Calculated properties

According to SevenNet-l3i5 (machine-learned potential), ferroelectric LiO3Ta ([0001], [11-20] shear strain component = +1.12%) has an energy relative to the unstrained cell of 0.290 meV/atom and a shear stress of 0.758 GPa.

According to SevenNet-0 (machine-learned potential), MgY2 (space group I4/mmm) has an elastic constant C44 of 11.31 GPa, a Poisson's ratio (Hill average) of 0.409, a longitudinal speed of sound in a polycrystal of 3.703 km/s, a transverse speed of sound in a polycrystal of 1.453 km/s and an elastic Debye temperature of 159.0 K.

According to MACE-MPA-0+D3(BJ) (machine-learned potential), trigonal Cd4Se7TeZn4 (space group #156) has a volume of 26.4 Å³ per atom.

At the SevenNet-0 (machine-learned potential) level, orthorhombic BaCu2O3 (space group #65) ((001) plane strained biaxially by +1%) shows a volume of 15.6 Å³ per atom.